Calculated properties

Q: What does PBE0-D3(BJ)//ωB97X-D3(BJ) give for the gas-phase dissociative ionization e⁻ + HfCl3(OiPr) → HfCl3⁺ + OiPr + 2 e⁻ (remark: not checked against measurements)?
A: The minimum energy thermochemically required for the reaction at 0 K is 13.05 eV.

Task: estimate the r²SCAN+rVV10 result for the band of the O-H stretch of OH bonded to two Al (5 modes per cell) at the reacting site after the step O-H* + HfI4 → O-HfI3* + HI on hydroxyl-terminated α-Al2O3(0001) (15.3 μ-OH/nm²) (cell area 1.4 nm²) (remark: the product may have lower forms).
Answer: average bond length for the stretching mode 0.962 Å and Cartesian spring constant between the bonded atoms along the internuclear axis 48.8 eV/Å²

Task: estimate the r²SCAN result for an extra Cu atom in amorphous SrTiO3 (charge +1, mean over cells) (remark: not checked against measurements; a learned potential made the glass).
Answer: migration energy barrier to a distance of 10 Å, referenced to the lowest site 1.44 eV

Q: What does RPBE//rev-vdW-DF2 give for the reaction TiCl4* + Si* → TiCl3* + SiCl* on Si-terminated C49-TiSi2(021) (axes a < c < b) (remark: this method puts whole depositions too far uphill; the surface itself rearranges)?
A: The surface reaction energy ΔE, each adsorbate in its own cell is -0.39 eV.